{"formula": "gas-phase reaction NbOBr3 → NbOBr2 + Br", "xc": "PBE0-D3(BJ)", "Nb-L bond length in the reactant (L = leaving ligand, bound through Br) [angstrom]": 2.422, "Σ(Wiberg-Mayer bond orders) to the leaving ligand": 1.01, "relaxed bond force constant k_relaxed for the bond that dissociates [N/m]": 227, "total Bader charge of the departing ligand in the reactant complex [e]": -0.49, "vertical electronic dissociation energy (unrelaxed fragments) [kJ/mol]": 402}